Relaxed structures from a DFT study of the etch step (*N)2SiF2 + HF(g) → (*N)SiF3 + *NH (HF breaking the Si-N back bond, with a neighbouring group of the surface as the proton's relay; once the site has reacted with 1 HF) on β-Si3N4(10-10) with 4.5 NH2 and 4.5 NH per nm²

They can include metastable forms, forms that only their symmetry keeps from distorting, and reference structures, such as a clean host or a free molecule. Many lattices were held, and may come from another functional. Learned potentials proposed many of the starting structures, and made any amorphous part.

A slab (3 F, 30 H, 53 N and 36 Si atoms), relaxed in r2SCAN+rVV10 with the first 48 atoms held:
122
Lattice="11.5584 0 0 -1.5723 11.451 0 0 0 25" pbc="T T F"
H 10.96 0.42 6
H 8.77 2.33 6
H 6.58 4.23 6
H 4.39 6.14 6
H 2.2 8.05 6
H 0.01 9.96 6
H 4.84 0.96 7.16
H 2.65 2.87 7.16
H 0.46 4.78 7.16
H 9.83 6.69 7.16
H 7.64 8.6 7.16
H 5.45 10.5 7.16
Si 10.87 0.32 7.48
Si 8.68 2.23 7.48
Si 6.49 4.13 7.48
Si 4.31 6.04 7.48
Si 2.12 7.95 7.48
Si -0.07 9.86 7.48
N 5.23 0.48 7.96
N 9.25 0.66 7.98
N 3.04 2.39 7.96
N 7.06 2.57 7.98
N 0.86 4.29 7.96
N 4.87 4.48 7.98
N 10.23 6.2 7.96
N 2.68 6.39 7.98
N 8.04 8.11 7.96
N 0.49 8.3 7.98
N 5.85 10.02 7.96
N 9.86 10.21 7.98
N 0.35 1.51 8.18
N 9.72 3.42 8.18
N 7.54 5.33 8.18
N 5.35 7.24 8.18
N 3.16 9.15 8.18
N 0.97 11.05 8.18
Si 2 1.19 8.63
Si -0.19 3.1 8.63
Si 9.18 5 8.63
Si 6.99 6.91 8.63
Si 4.8 8.82 8.63
Si 2.61 10.73 8.63
Si 6.14 1.52 9
Si 3.95 3.42 9
Si 1.76 5.33 9
Si -0.43 7.24 9
Si 8.94 9.15 9
Si 6.75 11.06 9
N 7.254 0.601 9.942
N 5.069 2.513 9.943
N 0.692 6.31 9.936
N 10.045 8.225 9.933
N 2.886 4.423 9.953
N 7.867 10.139 9.951
N 2.101 1.266 10.367
N -0.077 3.182 10.368
N 9.301 5.108 10.366
N 7.095 7.009 10.362
N 4.892 8.903 10.361
N 2.73 10.832 10.361
Si 3.264 0.409 11.313
Si 1.058 2.284 11.335
Si 10.43 4.196 11.324
Si 8.243 6.113 11.319
Si 6.055 8.025 11.32
Si 3.894 9.953 11.306
H 0.861 8.723 11.572
Si 7.414 0.761 11.657
Si 5.226 2.681 11.66
Si 3.035 4.583 11.677
Si 0.828 6.459 11.657
Si 10.18 8.39 11.653
Si 8.028 10.297 11.675
N 0.263 8.037 12.033
N 9.048 0.433 12.14
N 6.869 2.347 12.1
N 2.482 6.182 12.141
N 9.692 9.992 12.11
N 4.68 4.255 12.153
N 4.186 1.483 12.271
N 1.987 3.373 12.289
N -0.203 5.266 12.29
N 9.158 7.187 12.288
N 6.98 9.091 12.29
N 4.808 11.014 12.279
N 0.188 1.266 12.448
N 9.548 3.183 12.431
N 7.354 5.097 12.414
N 5.139 7.014 12.398
N 3.015 9 12.492
N 0.864 10.863 12.494
Si 7.893 3.511 12.849
Si 10.1 1.59 12.873
Si 5.708 5.452 12.87
Si 3.507 7.382 12.858
Si -0.811 11.13 12.922
H 2.152 3.064 13.238
H 4.909 10.728 13.247
H 4.234 1.266 13.258
H -0.099 5.007 13.26
H 8.881 7.257 13.257
H 6.702 9.121 13.268
Si 1.915 9.908 13.452
F 2.735 10.862 14.44
N 7.578 3.281 14.536
F 1.164 8.976 14.508
N 9.99 1.29 14.57
N 5.499 5.397 14.59
N 3.503 7.37 14.615
N -0.84 11 14.63
H 7.276 2.359 14.817
H 4.598 8.405 14.879
F 5.376 9.053 14.926
H 9.088 1.06 14.957
H 5.889 4.541 14.977
H 3.862 6.483 14.977
H -0.508 10.143 15.047
H 9.833 11.284 15.035
H 5.963 6.175 15.053
H 2.619 7.597 15.055
H 10.493 1.901 15.201
H 8.218 3.657 15.222

A slab (3 F, 30 H, 53 N and 36 Si atoms), relaxed in r2SCAN+rVV10 with the first 48 atoms held:
122
Lattice="11.5584 0 0 -1.5723 11.451 0 0 0 25" pbc="T T F"
H 10.96 0.42 6
H 8.77 2.33 6
H 6.58 4.23 6
H 4.39 6.14 6
H 2.2 8.05 6
H 0.01 9.96 6
H 4.84 0.96 7.16
H 2.65 2.87 7.16
H 0.46 4.78 7.16
H 9.83 6.69 7.16
H 7.64 8.6 7.16
H 5.45 10.5 7.16
Si 10.87 0.32 7.48
Si 8.68 2.23 7.48
Si 6.49 4.13 7.48
Si 4.31 6.04 7.48
Si 2.12 7.95 7.48
Si -0.07 9.86 7.48
N 5.23 0.48 7.96
N 9.25 0.66 7.98
N 3.04 2.39 7.96
N 7.06 2.57 7.98
N 0.86 4.29 7.96
N 4.87 4.48 7.98
N 10.23 6.2 7.96
N 2.68 6.39 7.98
N 8.04 8.11 7.96
N 0.49 8.3 7.98
N 5.85 10.02 7.96
N 9.86 10.21 7.98
N 0.35 1.51 8.18
N 9.72 3.42 8.18
N 7.54 5.33 8.18
N 5.35 7.24 8.18
N 3.16 9.15 8.18
N 0.97 11.05 8.18
Si 2 1.19 8.63
Si -0.19 3.1 8.63
Si 9.18 5 8.63
Si 6.99 6.91 8.63
Si 4.8 8.82 8.63
Si 2.61 10.73 8.63
Si 6.14 1.52 9
Si 3.95 3.42 9
Si 1.76 5.33 9
Si -0.43 7.24 9
Si 8.94 9.15 9
Si 6.75 11.06 9
N 7.256 0.603 9.938
N 5.076 2.524 9.936
N 2.884 4.421 9.95
N 0.687 6.312 9.936
N 10.039 8.224 9.939
N 7.865 10.143 9.946
N 2.098 1.239 10.368
N -0.078 3.162 10.371
N 9.292 5.081 10.37
N 7.101 7 10.37
N 4.908 8.907 10.366
N 2.75 10.847 10.351
Si 3.25 0.36 11.338
Si 1.054 2.246 11.335
Si 10.419 4.164 11.324
Si 8.239 6.096 11.322
Si 6.071 8.039 11.319
Si 3.88 9.954 11.307
Si 7.417 0.76 11.651
Si 5.213 2.667 11.651
Si 3.016 4.563 11.668
Si 0.796 6.455 11.657
Si 10.171 8.379 11.667
Si 8.055 10.319 11.664
H 0.853 8.765 11.959
N 9.054 0.444 12.123
N 6.858 2.342 12.089
N 2.465 6.169 12.122
N 0.213 7.985 12.123
N 9.704 9.989 12.107
N 4.661 4.249 12.159
N 4.163 1.49 12.254
N 1.96 3.368 12.296
N -0.229 5.247 12.306
N 9.13 7.173 12.312
N 6.999 9.108 12.284
N 4.798 11.022 12.284
N 9.539 3.159 12.437
N 7.346 5.079 12.426
N 5.146 7.025 12.415
N 0.206 1.226 12.451
N 3.001 9.021 12.482
N 0.934 10.803 12.537
Si 3.483 7.412 12.731
Si 7.887 3.484 12.848
Si 5.701 5.439 12.847
Si 10.126 1.569 12.89
Si -0.739 11.086 12.932
H 2.198 2.996 13.207
H 0.101 4.808 13.156
H 9.49 6.743 13.156
H 7.2 8.78 13.219
H 5.005 10.663 13.208
H 4.117 1.344 13.255
Si 2.182 10.08 13.757
N 7.56 3.236 14.532
F 3.694 0.046 14.595
N 10.059 1.29 14.586
N 5.455 5.407 14.588
N 3.327 7.164 14.561
F 1.268 9.051 14.607
N -0.876 10.933 14.637
F 3.585 9.794 14.732
H 7.172 2.344 14.808
H 3.966 6.365 14.818
H 2.362 6.991 14.834
H 5.685 4.49 14.965
H 6.097 6.052 15.046
H 3.613 8.044 15.014
H 9.739 10.885 14.996
H 9.218 1.504 15.096
H 10.886 1.503 15.127
H -0.284 10.249 15.085
H 8.168 3.608 15.248

A slab (3 F, 30 H, 53 N and 36 Si atoms), relaxed in r2SCAN+rVV10 with the first 48 atoms held:
122
Lattice="11.5584 0 0 -1.5723 11.451 0 0 0 25" pbc="T T F"
H 10.96 0.42 6
H 8.77 2.33 6
H 6.58 4.23 6
H 4.39 6.14 6
H 2.2 8.05 6
H 0.01 9.96 6
H 4.84 0.96 7.16
H 2.65 2.87 7.16
H 0.46 4.78 7.16
H 9.83 6.69 7.16
H 7.64 8.6 7.16
H 5.45 10.5 7.16
Si 10.87 0.32 7.48
Si 8.68 2.23 7.48
Si 6.49 4.13 7.48
Si 4.31 6.04 7.48
Si 2.12 7.95 7.48
Si -0.07 9.86 7.48
N 5.23 0.48 7.96
N 9.25 0.66 7.98
N 3.04 2.39 7.96
N 7.06 2.57 7.98
N 0.86 4.29 7.96
N 4.87 4.48 7.98
N 10.23 6.2 7.96
N 2.68 6.39 7.98
N 8.04 8.11 7.96
N 0.49 8.3 7.98
N 5.85 10.02 7.96
N 9.86 10.21 7.98
N 0.35 1.51 8.18
N 9.72 3.42 8.18
N 7.54 5.33 8.18
N 5.35 7.24 8.18
N 3.16 9.15 8.18
N 0.97 11.05 8.18
Si 2 1.19 8.63
Si -0.19 3.1 8.63
Si 9.18 5 8.63
Si 6.99 6.91 8.63
Si 4.8 8.82 8.63
Si 2.61 10.73 8.63
Si 6.14 1.52 9
Si 3.95 3.42 9
Si 1.76 5.33 9
Si -0.43 7.24 9
Si 8.94 9.15 9
Si 6.75 11.06 9
N 7.257 0.604 9.939
N 5.076 2.524 9.937
N 2.883 4.42 9.949
N 0.686 6.311 9.936
N 10.039 8.224 9.94
N 7.865 10.145 9.947
N 2.1 1.237 10.368
N -0.076 3.163 10.37
N 9.291 5.083 10.369
N 7.097 6.996 10.37
N 4.906 8.906 10.368
N 2.749 10.843 10.353
Si 3.248 0.355 11.34
Si 1.053 2.244 11.332
Si 10.417 4.164 11.32
Si 8.236 6.094 11.32
Si 6.067 8.035 11.319
Si 3.878 9.951 11.31
Si 7.416 0.757 11.655
Si 5.211 2.663 11.652
Si 3.013 4.559 11.667
Si 0.793 6.451 11.657
Si 10.168 8.375 11.668
Si 8.051 10.315 11.667
H 0.849 8.759 11.964
N 9.052 0.441 12.133
N 6.854 2.337 12.095
N 2.461 6.165 12.118
N 0.209 7.98 12.125
N 9.698 9.982 12.113
N 4.657 4.245 12.16
N 4.161 1.486 12.254
N 1.956 3.366 12.299
N -0.232 5.243 12.308
N 9.126 7.17 12.315
N 6.996 9.101 12.289
N 4.798 11.016 12.289
N 0.202 1.218 12.44
N 9.532 3.156 12.422
N 7.342 5.077 12.423
N 5.142 7.02 12.414
N 3.001 9.016 12.485
N 0.93 10.799 12.54
Si 3.48 7.405 12.733
Si 7.885 3.483 12.844
Si 5.697 5.434 12.845
Si 10.128 1.575 12.889
Si -0.743 11.083 12.93
H 0.11 4.793 13.147
H 9.498 6.729 13.147
H 2.223 2.972 13.194
H 7.254 8.72 13.19
H 5.038 10.638 13.197
H 4.14 1.323 13.254
Si 2.178 10.066 13.761
N 7.573 3.244 14.53
F 3.717 0.038 14.587
N 10.084 1.351 14.592
N 5.448 5.396 14.585
N 3.308 7.136 14.558
F 1.244 9.048 14.603
N -0.889 10.94 14.636
H 7.199 2.354 14.826
H 3.966 6.35 14.812
H 2.346 6.922 14.81
F 3.563 9.751 14.752
H 5.655 4.473 14.958
H 3.563 8.017 15.029
H 9.725 10.86 14.99
H 10.953 1.482 15.093
H 9.295 1.688 15.119
H 6.095 6.028 15.055
H -0.285 10.268 15.086
H 8.153 3.661 15.244

A slab (3 F, 30 H, 53 N and 36 Si atoms), relaxed in r2SCAN+rVV10 with the first 48 atoms held:
122
Lattice="11.5584 0 0 -1.5723 11.451 0 0 0 25" pbc="T T F"
H 10.96 0.42 6
H 8.77 2.33 6
H 6.58 4.23 6
H 4.39 6.14 6
H 2.2 8.05 6
H 0.01 9.96 6
H 4.84 0.96 7.16
H 2.65 2.87 7.16
H 0.46 4.78 7.16
H 9.83 6.69 7.16
H 7.64 8.6 7.16
H 5.45 10.5 7.16
Si 10.87 0.32 7.48
Si 8.68 2.23 7.48
Si 6.49 4.13 7.48
Si 4.31 6.04 7.48
Si 2.12 7.95 7.48
Si -0.07 9.86 7.48
N 5.23 0.48 7.96
N 9.25 0.66 7.98
N 3.04 2.39 7.96
N 7.06 2.57 7.98
N 0.86 4.29 7.96
N 4.87 4.48 7.98
N 10.23 6.2 7.96
N 2.68 6.39 7.98
N 8.04 8.11 7.96
N 0.49 8.3 7.98
N 5.85 10.02 7.96
N 9.86 10.21 7.98
N 0.35 1.51 8.18
N 9.72 3.42 8.18
N 7.54 5.33 8.18
N 5.35 7.24 8.18
N 3.16 9.15 8.18
N 0.97 11.05 8.18
Si 2 1.19 8.63
Si -0.19 3.1 8.63
Si 9.18 5 8.63
Si 6.99 6.91 8.63
Si 4.8 8.82 8.63
Si 2.61 10.73 8.63
Si 6.14 1.52 9
Si 3.95 3.42 9
Si 1.76 5.33 9
Si -0.43 7.24 9
Si 8.94 9.15 9
Si 6.75 11.06 9
N 7.26 0.61 9.938
N 5.077 2.524 9.94
N 10.049 8.228 9.941
N 7.868 10.149 9.939
N 2.873 4.407 9.955
N 0.685 6.315 9.951
N 4.959 8.945 10.339
N 2.091 1.229 10.381
N -0.085 3.169 10.369
N 9.284 5.076 10.373
N 7.105 6.993 10.365
N 2.696 10.823 10.355
Si 1.035 2.248 11.319
Si 10.401 4.156 11.323
Si 8.216 6.081 11.318
Si 6.033 8.013 11.303
Si 3.81 9.869 11.322
Si 3.268 0.367 11.356
Si 7.364 0.715 11.656
Si 5.217 2.65 11.656
Si 2.994 4.514 11.685
Si 0.794 6.43 11.684
Si 10.182 8.34 11.664
Si 7.976 10.263 11.653
N 9.001 0.385 12.142
N 6.845 2.305 12.138
N 9.635 9.938 12.09
N 4.64 4.207 12.163
N 2.428 6.074 12.182
N 0.206 7.965 12.193
H 0.961 8.67 12.154
N 4.766 10.969 12.245
N 4.188 1.47 12.286
N 1.947 3.307 12.326
N -0.247 5.216 12.328
N 9.137 7.139 12.328
N 2.954 8.866 12.313
N 6.987 9.033 12.311
N 0.096 1.249 12.402
N 9.504 3.147 12.428
N 7.319 5.062 12.415
N 5.126 6.959 12.358
N 0.795 11.022 12.64
Si 3.463 7.375 12.651
Si 5.667 5.409 12.839
Si -0.905 11.126 12.756
Si 10.026 1.558 12.856
Si 7.857 3.484 12.861
H 9.622 6.61 13.047
H 2.339 2.824 13.128
H 0.188 4.707 13.091
H 7.436 8.517 13.059
H 4.481 1.092 13.179
H 4.68 10.826 13.241
Si 1.188 10.872 14.347
F 2.826 10.992 14.342
N 3.306 7.269 14.529
N -0.795 10.78 14.51
N 9.961 1.253 14.567
N 7.56 3.335 14.562
N 5.399 5.395 14.576
H 2.328 7.167 14.79
H -1.16 9.867 14.763
H 9.128 0.799 14.914
H 7.454 2.396 14.92
H 3.896 6.475 14.866
H 3.617 8.156 14.92
H 5.568 4.468 14.958
H 6.071 6.001 15.043
H 0.32 0.029 15.09
F 1.234 9.442 15.113
H 10.215 2.011 15.189
H 8.14 3.871 15.196
F 2.633 0.762 15.26

A slab (3 F, 30 H, 53 N and 36 Si atoms), relaxed in r2SCAN+rVV10 with the first 48 atoms held:
122
Lattice="11.5584 0 0 -1.5723 11.451 0 0 0 25" pbc="T T F"
H 10.96 0.42 6
H 8.77 2.33 6
H 6.58 4.23 6
H 4.39 6.14 6
H 2.2 8.05 6
H 0.01 9.96 6
H 4.84 0.96 7.16
H 2.65 2.87 7.16
H 0.46 4.78 7.16
H 9.83 6.69 7.16
H 7.64 8.6 7.16
H 5.45 10.5 7.16
Si 10.87 0.32 7.48
Si 8.68 2.23 7.48
Si 6.49 4.13 7.48
Si 4.31 6.04 7.48
Si 2.12 7.95 7.48
Si -0.07 9.86 7.48
N 5.23 0.48 7.96
N 9.25 0.66 7.98
N 3.04 2.39 7.96
N 7.06 2.57 7.98
N 0.86 4.29 7.96
N 4.87 4.48 7.98
N 10.23 6.2 7.96
N 2.68 6.39 7.98
N 8.04 8.11 7.96
N 0.49 8.3 7.98
N 5.85 10.02 7.96
N 9.86 10.21 7.98
N 0.35 1.51 8.18
N 9.72 3.42 8.18
N 7.54 5.33 8.18
N 5.35 7.24 8.18
N 3.16 9.15 8.18
N 0.97 11.05 8.18
Si 2 1.19 8.63
Si -0.19 3.1 8.63
Si 9.18 5 8.63
Si 6.99 6.91 8.63
Si 4.8 8.82 8.63
Si 2.61 10.73 8.63
Si 6.14 1.52 9
Si 3.95 3.42 9
Si 1.76 5.33 9
Si -0.43 7.24 9
Si 8.94 9.15 9
Si 6.75 11.06 9
N 7.26 0.61 9.938
N 5.077 2.524 9.939
N 10.05 8.228 9.941
N 7.868 10.148 9.939
N 2.873 4.407 9.955
N 0.686 6.316 9.951
N 4.96 8.945 10.339
N 2.092 1.231 10.381
N -0.085 3.17 10.369
N 9.284 5.076 10.373
N 7.106 6.993 10.366
N 2.697 10.824 10.355
Si 1.036 2.249 11.32
Si 10.402 4.157 11.324
Si 8.217 6.081 11.319
Si 6.035 8.014 11.304
Si 3.811 9.87 11.321
Si 3.269 0.369 11.355
Si 7.365 0.716 11.656
Si 5.218 2.651 11.655
Si 2.995 4.516 11.684
Si 0.795 6.431 11.684
Si 10.183 8.341 11.663
Si 7.976 10.265 11.653
N 9.002 0.387 12.141
N 6.846 2.306 12.135
N 9.636 9.94 12.087
N 4.641 4.208 12.161
N 2.429 6.075 12.181
N 0.207 7.966 12.192
H 0.962 8.671 12.152
N 4.767 10.97 12.245
N 4.189 1.471 12.287
N 1.948 3.309 12.327
N -0.246 5.217 12.328
N 9.136 7.142 12.327
N 2.955 8.867 12.312
N 6.988 9.035 12.313
N 0.098 1.249 12.402
N 9.506 3.148 12.43
N 7.32 5.063 12.419
N 5.128 6.96 12.362
Si 3.464 7.376 12.649
N 0.796 11.022 12.637
Si 5.667 5.409 12.84
Si -0.904 11.126 12.755
Si 10.028 1.558 12.857
Si 7.857 3.484 12.862
H 2.343 2.825 13.128
H 0.185 4.712 13.095
H 9.611 6.62 13.058
H 7.443 8.516 13.056
H 4.484 1.091 13.178
H 4.689 10.82 13.24
Si 1.192 10.871 14.343
F 2.83 10.987 14.339
N 3.301 7.272 14.527
N -0.792 10.779 14.51
N 9.964 1.251 14.568
N 7.559 3.327 14.562
N 5.393 5.391 14.576
H 2.319 7.2 14.784
H -1.155 9.866 14.764
H 9.129 0.798 14.913
H 7.429 2.388 14.911
H 3.868 6.464 14.867
H 3.636 8.149 14.921
H 5.572 4.466 14.958
H 6.056 6.005 15.047
H 0.323 0.027 15.09
F 1.235 9.44 15.109
H 10.22 2.005 15.191
H 8.151 3.843 15.201
F 2.639 0.764 15.251

A slab (3 F, 30 H, 53 N and 36 Si atoms), relaxed in r2SCAN+rVV10 with the first 48 atoms held:
122
Lattice="11.5584 0 0 -1.5723 11.451 0 0 0 25" pbc="T T F"
H 10.96 0.42 6
H 8.77 2.33 6
H 6.58 4.23 6
H 4.39 6.14 6
H 2.2 8.05 6
H 0.01 9.96 6
H 4.84 0.96 7.16
H 2.65 2.87 7.16
H 0.46 4.78 7.16
H 9.83 6.69 7.16
H 7.64 8.6 7.16
H 5.45 10.5 7.16
Si 10.87 0.32 7.48
Si 8.68 2.23 7.48
Si 6.49 4.13 7.48
Si 4.31 6.04 7.48
Si 2.12 7.95 7.48
Si -0.07 9.86 7.48
N 5.23 0.48 7.96
N 9.25 0.66 7.98
N 3.04 2.39 7.96
N 7.06 2.57 7.98
N 0.86 4.29 7.96
N 4.87 4.48 7.98
N 10.23 6.2 7.96
N 2.68 6.39 7.98
N 8.04 8.11 7.96
N 0.49 8.3 7.98
N 5.85 10.02 7.96
N 9.86 10.21 7.98
N 0.35 1.51 8.18
N 9.72 3.42 8.18
N 7.54 5.33 8.18
N 5.35 7.24 8.18
N 3.16 9.15 8.18
N 0.97 11.05 8.18
Si 2 1.19 8.63
Si -0.19 3.1 8.63
Si 9.18 5 8.63
Si 6.99 6.91 8.63
Si 4.8 8.82 8.63
Si 2.61 10.73 8.63
Si 6.14 1.52 9
Si 3.95 3.42 9
Si 1.76 5.33 9
Si -0.43 7.24 9
Si 8.94 9.15 9
Si 6.75 11.06 9
N 7.256 0.604 9.937
N 5.076 2.517 9.93
N 2.876 4.408 9.946
N 0.691 6.324 9.947
N 10.049 8.232 9.939
N 7.859 10.143 9.942
N 2.107 1.244 10.38
N -0.068 3.193 10.364
N 9.294 5.09 10.369
N 7.098 6.994 10.368
N 4.913 8.897 10.355
N 2.701 10.804 10.377
Si 1.066 2.293 11.316
Si 10.431 4.195 11.322
Si 8.226 6.091 11.324
Si 6.025 7.984 11.33
Si 3.88 9.917 11.308
Si 3.282 0.4 11.365
Si 5.239 2.683 11.641
Si 7.395 0.754 11.651
Si 3.037 4.567 11.67
Si 0.845 6.465 11.68
Si 10.19 8.351 11.659
Si 7.983 10.277 11.653
N 9.025 0.409 12.149
N 6.876 2.34 12.1
N 4.687 4.243 12.112
N 2.494 6.149 12.126
H 0.923 8.755 12.108
N 9.647 9.958 12.079
N 0.233 8.005 12.167
N 4.225 1.489 12.278
N 1.989 3.352 12.305
N -0.209 5.26 12.309
N 9.144 7.165 12.309
N 6.961 9.069 12.288
N 4.79 11.012 12.262
N 0.12 1.284 12.384
N 9.537 3.183 12.431
N 7.352 5.08 12.434
N 5.157 6.968 12.427
N 3.113 8.909 12.458
N 0.805 11.047 12.648
Si -0.901 11.157 12.728
Si 10.055 1.597 12.852
Si 7.884 3.505 12.86
Si 5.697 5.414 12.892
Si 3.519 7.322 12.919
H 9.507 6.717 13.141
H 4.521 1.116 13.171
H 2.302 2.935 13.176
H 0.119 4.831 13.166
H 7.172 8.719 13.213
H 4.955 10.687 13.204
H 2.91 9.452 13.292
Si 1.116 11.012 14.386
F 2.768 11.06 14.354
N 7.574 3.292 14.545
N -0.827 10.902 14.502
N 10.007 1.311 14.57
N 5.385 5.329 14.579
N 3.329 7.352 14.625
H -1.156 9.992 14.806
H 9.163 0.881 14.922
H 7.359 2.365 14.879
H 0.217 0.168 15.003
H 5.767 4.517 15.046
H 2.565 7.919 14.975
H 5.572 6.171 15.109
H 3.376 6.469 15.112
F 2.604 0.943 15.216
H 10.229 2.106 15.158
H 8.119 3.798 15.229
F 1.157 9.592 15.169

A slab (3 F, 30 H, 53 N and 36 Si atoms), relaxed in r2SCAN+rVV10 with the first 48 atoms held:
122
Lattice="11.5584 0 0 -1.5723 11.451 0 0 0 25" pbc="T T F"
H 10.96 0.42 6
H 8.77 2.33 6
H 6.58 4.23 6
H 4.39 6.14 6
H 2.2 8.05 6
H 0.01 9.96 6
H 4.84 0.96 7.16
H 2.65 2.87 7.16
H 0.46 4.78 7.16
H 9.83 6.69 7.16
H 7.64 8.6 7.16
H 5.45 10.5 7.16
Si 10.87 0.32 7.48
Si 8.68 2.23 7.48
Si 6.49 4.13 7.48
Si 4.31 6.04 7.48
Si 2.12 7.95 7.48
Si -0.07 9.86 7.48
N 5.23 0.48 7.96
N 9.25 0.66 7.98
N 3.04 2.39 7.96
N 7.06 2.57 7.98
N 0.86 4.29 7.96
N 4.87 4.48 7.98
N 10.23 6.2 7.96
N 2.68 6.39 7.98
N 8.04 8.11 7.96
N 0.49 8.3 7.98
N 5.85 10.02 7.96
N 9.86 10.21 7.98
N 0.35 1.51 8.18
N 9.72 3.42 8.18
N 7.54 5.33 8.18
N 5.35 7.24 8.18
N 3.16 9.15 8.18
N 0.97 11.05 8.18
Si 2 1.19 8.63
Si -0.19 3.1 8.63
Si 9.18 5 8.63
Si 6.99 6.91 8.63
Si 4.8 8.82 8.63
Si 2.61 10.73 8.63
Si 6.14 1.52 9
Si 3.95 3.42 9
Si 1.76 5.33 9
Si -0.43 7.24 9
Si 8.94 9.15 9
Si 6.75 11.06 9
N 7.258 0.604 9.943
N 5.069 2.509 9.946
N 2.877 4.413 9.948
N 0.688 6.314 9.93
N 10.041 8.231 9.938
N 7.871 10.144 9.949
N 2.108 1.259 10.362
N -0.069 3.185 10.363
N 9.3 5.097 10.366
N 7.098 7.001 10.368
N 4.909 8.906 10.367
N 2.736 10.825 10.362
Si 3.281 0.413 11.312
Si 1.069 2.285 11.321
Si 10.432 4.19 11.319
Si 8.235 6.096 11.322
Si 6.052 8.011 11.334
Si 3.904 9.948 11.314
Si 0.82 6.45 11.649
H 0.841 8.714 11.566
Si 7.417 0.782 11.66
Si 5.224 2.688 11.669
Si 3.022 4.572 11.672
Si 10.17 8.37 11.658
Si 8.027 10.308 11.669
N 0.254 8.026 12.039
N 9.054 0.441 12.13
N 6.869 2.364 12.113
N 4.665 4.266 12.137
N 2.47 6.173 12.11
N 9.685 9.974 12.137
N 4.181 1.489 12.279
N 1.971 3.37 12.299
N -0.218 5.267 12.314
N 9.151 7.17 12.299
N 6.991 9.093 12.277
N 4.809 11.03 12.267
N 0.193 1.242 12.398
N 9.56 3.167 12.413
N 7.358 5.086 12.425
N 5.151 7.011 12.441
N 3.042 8.981 12.505
N 0.881 10.851 12.491
Si 10.12 1.584 12.863
Si 7.924 3.501 12.875
Si 5.719 5.42 12.887
Si 3.497 7.337 12.877
Si -0.796 11.127 12.858
H 0.141 4.81 13.143
H 2.123 3.037 13.249
H 9.354 6.834 13.23
H 3.998 1.46 13.276
H 7.022 8.902 13.269
H 4.707 10.95 13.269
Si 1.924 9.875 13.45
F 2.756 10.811 14.448
F 1.119 8.993 14.507
N 10.068 1.31 14.571
N 7.839 3.199 14.573
N 5.637 5.139 14.588
N 3.312 7.041 14.568
N -0.801 11.101 14.612
H 1.613 0.918 14.888
F 2.111 1.791 14.943
H 2.36 6.912 14.886
H 9.143 1.497 14.951
H 6.919 3.411 14.952
H 4.722 5.367 14.969
H -0.427 10.264 15.044
H 9.825 11.304 14.977
H 10.736 1.878 15.088
H 8.53 3.695 15.125
H 6.334 5.641 15.128
H 3.787 7.664 15.21

A slab (3 F, 30 H, 53 N and 36 Si atoms), relaxed in r2SCAN+rVV10 with the first 48 atoms held:
122
Lattice="11.5584 0 0 -1.5723 11.451 0 0 0 25" pbc="T T F"
H 10.96 0.42 6
H 8.77 2.33 6
H 6.58 4.23 6
H 4.39 6.14 6
H 2.2 8.05 6
H 0.01 9.96 6
H 4.84 0.96 7.16
H 2.65 2.87 7.16
H 0.46 4.78 7.16
H 9.83 6.69 7.16
H 7.64 8.6 7.16
H 5.45 10.5 7.16
Si 10.87 0.32 7.48
Si 8.68 2.23 7.48
Si 6.49 4.13 7.48
Si 4.31 6.04 7.48
Si 2.12 7.95 7.48
Si -0.07 9.86 7.48
N 5.23 0.48 7.96
N 9.25 0.66 7.98
N 3.04 2.39 7.96
N 7.06 2.57 7.98
N 0.86 4.29 7.96
N 4.87 4.48 7.98
N 10.23 6.2 7.96
N 2.68 6.39 7.98
N 8.04 8.11 7.96
N 0.49 8.3 7.98
N 5.85 10.02 7.96
N 9.86 10.21 7.98
N 0.35 1.51 8.18
N 9.72 3.42 8.18
N 7.54 5.33 8.18
N 5.35 7.24 8.18
N 3.16 9.15 8.18
N 0.97 11.05 8.18
Si 2 1.19 8.63
Si -0.19 3.1 8.63
Si 9.18 5 8.63
Si 6.99 6.91 8.63
Si 4.8 8.82 8.63
Si 2.61 10.73 8.63
Si 6.14 1.52 9
Si 3.95 3.42 9
Si 1.76 5.33 9
Si -0.43 7.24 9
Si 8.94 9.15 9
Si 6.75 11.06 9
N 7.255 0.605 9.941
N 5.066 2.511 9.945
N 2.878 4.417 9.947
N 0.687 6.311 9.933
N 10.04 8.226 9.932
N 7.865 10.144 9.946
N 2.106 1.249 10.367
N -0.069 3.169 10.368
N 9.305 5.088 10.366
N 7.113 7.007 10.371
N 4.919 8.912 10.367
N 2.729 10.814 10.361
Si 3.261 0.383 11.32
Si 1.055 2.255 11.333
Si 10.425 4.165 11.323
Si 8.231 6.073 11.315
Si 6.036 7.995 11.322
Si 3.89 9.936 11.314
Si 10.168 8.372 11.649
H 0.834 8.704 11.611
Si 7.406 0.768 11.662
Si 5.214 2.671 11.668
Si 3.016 4.57 11.671
Si 0.812 6.438 11.655
Si 8.022 10.308 11.667
N 9.041 0.427 12.125
N 6.853 2.344 12.124
N 4.65 4.244 12.143
N 2.456 6.161 12.131
N 0.234 8.005 12.051
N 9.672 9.966 12.107
N 4.176 1.463 12.277
N 1.96 3.363 12.295
N -0.241 5.26 12.317
N 9.124 7.173 12.315
N 4.829 10.99 12.266
N 0.191 1.223 12.43
N 9.549 3.142 12.407
N 7.346 5.061 12.397
N 5.131 6.976 12.387
N 7.011 9.04 12.355
N 3.024 8.966 12.487
N 0.865 10.823 12.499
H 7.674 8.389 12.803
Si 10.111 1.561 12.881
Si 7.915 3.483 12.878
Si 5.711 5.405 12.873
Si 3.498 7.333 12.883
Si -0.811 11.096 12.925
H 0.124 4.804 13.145
H 9.498 6.725 13.144
H 2.216 2.993 13.203
H 4.262 1.229 13.259
H 4.854 10.79 13.261
Si 1.927 9.865 13.46
H 6.204 9.286 13.669
F 2.745 10.834 14.432
F 1.162 8.951 14.514
F 5.675 9.352 14.512
N 10.036 1.272 14.572
N 7.836 3.21 14.574
N 5.65 5.161 14.578
N 3.394 7.08 14.581
N -0.86 10.958 14.628
H 9.118 1.42 14.979
H 6.934 3.458 14.972
H 4.749 5.446 14.958
H 2.463 7.047 14.975
H 9.786 11.143 15.03
H 10.736 1.739 15.136
H 8.567 3.65 15.12
H 6.363 5.679 15.082
H 3.967 7.721 15.124
H -0.436 10.146 15.052
